We ran HSE06 on orthorhombic Ag2HgSiTe4 (Pmn2_1) and found that its calculated band gap Eg is 0.8 eV.

We ran r2SCAN+rVV10 on the (103) surface of B2AsP (P-4m2) (remark: may be polar) and found that its specific surface energy is 2.1 J/m².